DFT (r2SCAN) run on NdOs4Sb12 [Im-3] finished: imaginary part of the dielectric constant due to interband transitions at 0.5 eV = 8.0, imaginary part of the dielectric constant due to interband transitions at 0.75 eV = 2.2, imaginary part of the dielectric constant due to interband transitions at 1 eV = 3.6, imaginary part of the dielectric constant due to interband transitions at 1.25 eV = 20, imaginary part of the dielectric constant due to interband transitions at 1.5 eV = 17, imaginary part of the dielectric constant due to interband transitions at 2 eV = 16